Within SCAN, V10Sn3Si3 (P-62m) is found to have a N(E) within ~0.4 eV of EF of 0.730 states/eV per atom.